Calculated properties

- pristine Ru(0001), reaction Ta(NMe2)5 → Ta(NMe2)4* + NMe2* (Ta(NMe2)5 = pentakis(dimethylamido)tantalum) at a full inhibitor layer of bis(dimethylamino)dimethylsilane (bound by SiMe2(NMe2)2 → SiC6H17N2* + ½ H2; 1.9 per nm²), less one molecule per cell,, 1.57 nm² cell, gas at 10 Pa: transition-state theory on optB88-vdW//r2SCAN+rVV10 (remark: not checked against measurements; from a constrained structure, not a true saddle; the inhibitors move aside, over an unknown barrier; the top may be a constrained point on the way into the layer; with estimated vibrations) common logarithm of the forward reaction rate coefficient (per second, from the adsorbed state) at 250 °C -7.2
- bare Mo(110), reaction Si(OH)(OtBu)3 → Si(OtBu)3* + OH* (Si(OH)(OtBu)3 = tris(tert-butoxy)(hydroxy)silane) at a full inhibitor layer of (dimethylamino)trimethylsilane (bound by SiMe3(NMe2) → SiC5H14N* + ½ H2; 2.0 per nm²), less one molecule per cell,, 1.54 nm² cell: r2SCAN+rVV10 (remark: not checked against measurements; from a constrained structure, not a true saddle) apparent activation energy relative to the separated reactants -0.29 eV, ΔE‡ (from the adsorbed state) 0.97 eV, ΔE$_{TS}$, inhibited minus uninhibited surface, each at its best site 1.61 eV
- non-crystalline HfO$_2$ with 6.7 surface OH groups per square nanometer, reaction OH* + toluidine → C7H8N* + H2O (toluidine = p-toluidine), 1.19 nm² cell, gas at 10 Pa: transition-state theory on HSE06-D3(BJ)//r2SCAN+rVV10 (remark: not checked against measurements; one patch of a glass that a learned potential made) log10 k$_{des}$ (k$_{des}$ in s⁻¹) for the gaseous product at 250 °C 9.0
- clean TiN(100), reaction RuCpEt(CO)2 → Ru(C5H5)(CO)2* + Et* (RuCpEt(CO)2 = dicarbonyl(cyclopentadienyl)(ethyl)ruthenium) at a full inhibitor layer of butanethiol (bound by BuSH → C4H9S* + ½ H2; 5.6 per nm²), 1.78 nm² cell, gas at 10 Pa: transition-state theory on r2SCAN+rVV10 (remark: not checked against measurements; from a constrained structure, not a true saddle; its electronic state is in doubt; the reference layer relaxed to a lower form; with estimated vibrations) log10 A (s⁻¹), reaction from the adsorbed state, 250 °C 13.7, common logarithm of the forward reaction rate coefficient (per second, from the adsorbed state) at 250 °C -39.0
- θ-TaN(0001) with a complete NH layer occupying the sites of the next N layer, MoCl5 adsorbed, 0.89 nm² cell: r2SCAN+rVV10 (remark: crowded by its periodic images; includes a change of the surface's moments; the adsorbed molecule is an ion) change in surface dipole moment per simulation cell upon adsorption (positive when its positive end faces outward) -1.38 e Å, adsorption-induced change in work function, ΔW 2.82 eV, zero-point correction to the adsorption energy, ΔE$_{ZPE}$ 0.00 eV, molar entropy of adsorption (harmonic) at 250 °C and 1 bar -172 J/(mol K)
- non-crystalline Al$_2$O$_3$ with 7.2 surface OH groups per square nanometer, reaction O-H* + Mo(NtBu)2(NMe2)2 → O-Mo(NtBu)2(NMe2)* + HNMe2 (Mo(NtBu)2(NMe2)2 = bis(tert-butylimido)bis(dimethylamido)molybdenum) at a full inhibitor layer of ethanol (bound by EtOH + OH* → C2H5O* + H2O; 5.4 per nm²), less one molecule per cell,, 1.11 nm² cell, gas at 10 Pa: transition-state theory on optB88-vdW//r2SCAN+rVV10 (remark: not checked against measurements; crowded by its periodic images; from a constrained structure, not a true saddle; one patch of a glass that a learned potential made; the slab has a lower form; the top may be a constrained point on the way into the layer; with estimated vibrations) log10(r$_{net}$ / s⁻¹) per site at 150 °C, competing reactions neglected -16.7, log10(r$_{net}$ / s⁻¹) per site at 250 °C, competing reactions neglected -14.5, log10(r$_{net}$ / s⁻¹) per site at 350 °C, competing reactions neglected -13.1
- bare W(110), reaction [C4H9S]* + MoOCl4 → Cl* + [C4H9S]MoOCl3* at a full inhibitor layer of butanethiol (bound by BuSH → C4H9S* + ½ H2; 6.1 per nm²), 1.48 nm² cell: r2SCAN+rVV10 (remark: not checked against measurements; from a constrained structure, not a true saddle; the top may be a constrained point on the way into the layer) apparent activation energy relative to the separated reactants 1.01 eV
- bare Si0.5Ge0.5(100), with buckled dimers (p(2×2)), reaction Si3H8 → Si2H5* + SiH3*, 1.22 nm² cell, gas at 10 Pa: transition-state theory on rev-vdW-DF2//r2SCAN+rVV10 (remark: this method missed its lab check on sticking probabilities; a lower path may exist; one random arrangement of the alloy; with estimated vibrations) common logarithm of the forward reaction rate coefficient (per second, from the adsorbed state) at 250 °C 5.8
- clean C54-TiSi$_2$(001), H2O adsorbed on a full inhibitor layer of aniline (bound by aniline → C6H6N* + H*; 4.5 per nm²), 1.57 nm² cell: rev-vdW-DF2//r2SCAN+rVV10 (remark: r2SCAN+rVV10 missed its lab check on layers' densities and losses; the slab has a lower form) adsorption energy for molecular (undissociated) adsorption, negative if favourable -0.74 eV
- Si(100)-(2×1) with H-Si-Si-H surface dimers (one H per dimer atom), reaction MoOCl4 → MoOCl3* + Cl* (opening one of the surface's Si-Si bonds), 1.18 nm² cell, gas at 10 Pa: transition-state theory on r2SCAN+rVV10 (remark: this method missed its lab check on sticking probabilities; a higher saddle may lie on the way; a spin crossing wasn't calculated; an electron probably moves on adsorption; an unconfirmed saddle; from a constrained structure, not a true saddle; its electronic state is in doubt; the path was followed in a higher electronic state) log10(r$_{net}$ / s⁻¹) per site at 150 °C, competing reactions neglected -2.9, log10(r$_{net}$ / s⁻¹) per site at 250 °C, competing reactions neglected -2.3, log10(r$_{net}$ / s⁻¹) per site at 350 °C, competing reactions neglected -1.8, log10(r$_{net}$ / s⁻¹) per site at 450 °C, competing reactions neglected -1.6
- non-crystalline SiO$_2$ with 4.1 surface OH groups per square nanometer, reaction O-H* + RuCpEt(CO)2 → O-Ru(C5H5)(CO)2* + C2H6 (RuCpEt(CO)2 = dicarbonyl(cyclopentadienyl)(ethyl)ruthenium) at a full inhibitor layer of acetic acid (bound by AcOH + OH* → C2H3O2* + H2O; 3.4 per nm²), less one molecule per cell,, 1.45 nm² cell, gas at 10 Pa: transition-state theory on r2SCAN+rVV10 (remark: not checked against measurements; one patch of a glass that a learned potential made; the slab has a lower form; with estimated vibrations) log10(r$_{net}$ / s⁻¹) per site at 150 °C, competing reactions neglected -12.3, log10(r$_{net}$ / s⁻¹) per site at 250 °C, competing reactions neglected -10.2, log10(r$_{net}$ / s⁻¹) per site at 350 °C, competing reactions neglected -8.7
- hydroxylated m-ZrO$_2$($\bar{1}$11) with 4.5 × 10¹⁴ bridging OH/cm², HfCl4 adsorbed on a full inhibitor layer of acetic acid (bound by AcOH + OH* → C2H3O2* + H2O; 4.5 per nm²), 1.33 nm² cell, gas at 10 Pa: transition-state theory on r2SCAN+rVV10 (remark: not checked against measurements; the adsorbed precursor has a lower state, perhaps behind a barrier; with estimated vibrations) log10 of the fractional coverage of physisorbed or chemisorbed intact molecules in equilibrium with the gas at 250 °C, not counting reactions 0.0
- a-Si$_3$N$_4$ surface bearing 4.3 NH$_2$ groups and 4.3 NH groups per nm², reaction N-H* + Cu(hfac)2 → N-Cu(hfac)* + Hhfac (Cu(hfac)2 = bis(hexafluoroacetylacetonato)copper), 2.33 nm² cell, gas at 10 Pa: transition-state theory on HSE06-D3(BJ)//r2SCAN+rVV10 (remark: r2SCAN+rVV10 missed its lab check on sticking probabilities; a lower, reacted state exists; an unconfirmed saddle; its edge-sharing tetrahedra may be unusually reactive; one patch of a glass that a learned potential made; the saddle may be that of another motion; the slab has a lower form; with estimated vibrations) log10(r$_{net}$ / s⁻¹) per site at 150 °C, competing reactions neglected -5.3, log10(r$_{net}$ / s⁻¹) per site at 250 °C, competing reactions neglected -2.3, log10(r$_{net}$ / s⁻¹) per site at 350 °C, competing reactions neglected -2.2, log10(r$_{net}$ / s⁻¹) per site at 450 °C, competing reactions neglected -2.1
- pristine Cu(110), reaction MoCl5 → MoCl4* + Cl*, 1.08 nm² cell: RPBE//r2SCAN+rVV10 (remark: not checked against measurements) ΔE$_r$ for forming the adsorbed products from the non-interacting reactants, with the surface annealed -2.65 eV
- bare WC(0001), ending in W, reaction RuCp2 → C10H9Ru* + H* (by C-H scission; RuCp2 = bis(cyclopentadienyl)ruthenium), 0.88 nm² cell: RPBE//r2SCAN+rVV10 (remark: r2SCAN+rVV10 missed its lab check on barriers; the saddle may be that of another motion) apparent activation energy relative to the separated reactants 0.79 eV
- Cu2O(100) with 5.6 bridging OH per nm² (a model of copper's native oxide), carrying the product of O-H* + RuCpEt(CO)2 → O-RuEt(CO)2* + CpH, reaction RuEt(CO)2* + H2 → RuH(CO)2* + C2H6, 1.43 nm² cell, gas at 10 Pa: transition-state theory on HSE06-D3(BJ)//r2SCAN+rVV10 (remark: not checked against measurements; a higher saddle may lie on the way; the path was followed in a higher electronic state; the precursor's own reaction is doubtful) Arrhenius activation energy of the reaction from the adsorbed state at 250 °C 1.05 eV, common logarithm of the forward reaction rate coefficient (per second, from the adsorbed state) at 250 °C 0.3, base-10 logarithm of the reactive sticking coefficient, 250 °C -12.6
- hydroxylated hexagonal La$_2$O$_3$(0001) (10.0 OH/nm²), bis(ethylcyclopentadienyl)ruthenium adsorbed on a full inhibitor layer of aniline (bound by aniline + OH* → C6H6N* + H2O; 3.3 per nm²), 1.20 nm² cell: r2SCAN+rVV10 (remark: not checked against measurements; the slab has a lower form; the surface has many forms, and lower ones may exist) adsorption energy for molecular (undissociated) adsorption, negative if favourable -0.79 eV
- Cu(111) (clean) vs. a-HfO$_2$ (6.7 OH nm⁻²), initial uptake of tetraisopropoxohafnium with no inhibitor, precursor at 10 Pa: transition-state theory on optB88-vdW//r2SCAN+rVV10 (no better than guessing on published processes) (remark: r2SCAN+rVV10 missed its lab check on sticking probabilities; first steps on ideal surfaces, not a film's selectivity; one patch of a glass that a learned potential made; this approach missed its lab check on selectivity; uptake on Cu(111) may be too high; uptake on HfO2 may be too high) base-10 logarithm of the uptake rate on Cu(111) relative to HfO$_2$ at 150 °C 0.0, base-10 logarithm of the uptake rate on Cu(111) relative to HfO$_2$ at 250 °C -0.1, base-10 logarithm of the uptake rate on Cu(111) relative to HfO$_2$ at 350 °C -0.8